- low-density a-InGaZnO4 model with ρ = 5.24 g·cm⁻³, O atom (bonded to 1 In, 1 Ga and 1 Zn; 3.18 Å from the defect) at an O vacancy holding one H (charge +1; as H on metal; the missing O was bonded to 2 In and 1 Ga; nearest metals Ga at 1.8 Å, In at 2.3 Å, In at 2.4 Å, Ga at 3.3 Å and In at 3.4 Å): r2SCAN (remark: such values missed their lab check; a learned potential made the glass) oxygen-17 quadrupolar coupling C_Q 5.16 MHz, asymmetry parameter of the nuclear quadrupole interaction 0.03